DFT results

[rev-vdW-DF2] CH2CHCHCH2O* → CH2CHCHCH2* + O* on Ru(10-15) (remark: this method missed its lab check): transition-state energy relative to the adsorbed reactant = 0.82 eV